[DFT-r2SCAN] AlScBa₃O₆ [I4mm]: volume = 15.9 Å³ per atom
[WC+SOC] Ti₂Se [P6₃/mmc]: density of states within about 0.2 eV of the Fermi level = 0.670 states/eV per atom
[DFT (LDA)] Mg₃Ni [Pm-3m]: density of states within about 0.2 eV of the Fermi level = 0.408 states/eV per atom, mean Fermi velocity = 7.653 10⁵ m/s, shear modulus (Hill average) = 33.84 GPa, Young's modulus (Hill average) = 86.85 GPa, elastic constant C11 = 85.85 GPa, elastic constant C12 = 57.30 GPa
[DFT-PBEsol] FeCoPt [P63/mmc], at 3 GPa: density of states within about 0.2 eV of the Fermi level = 0.524 states/eV per atom, spin polarisation near the Fermi level = -49.02 %, largest spin moment on one atom = 2.761 μB, orbital moment of the most magnetic element = 0.057 μB
[DFT-r2SCAN] MoBaF₆ [R-3]: energy of formation = -3.23 eV per atom
[DFT-PBEsol] L12 Ni3Ge [Pm-3m], on the lattice of Mn3Ge: elastic constant C44 = 95.08 GPa, largest spin moment on one atom = 0.000 μB, Poisson's ratio (Hill average) = 0.290, longitudinal speed of sound in a polycrystal = 5.495 km/s, transverse speed of sound in a polycrystal = 2.990 km/s, elastic Debye temperature = 438.7 K [expt.: unstrained Ni3Ge (L12, Pm-3m): C44 103 GPa]
[HSEsol] TaBi₂NaO₆ [R3], R3 configuration, 50% heteroatomic pairs: calculated band gap = 3.78 eV
[DFT-r2SCAN] PdCo₂CrN [P4/mmm], uniaxial strain ε = +0.8% along [001]: density of states within about 0.2 eV of the Fermi level = 0.744 states/eV per atom, spin polarisation near the Fermi level = -11.92 %, largest spin moment on one atom = 2.849 μB